DFT results

At the PET-OMat-S (machine-learned potential) level, GaAlNAs (P3m1) (under 9 GPa) shows a V/N of 15.6 Å³ per atom.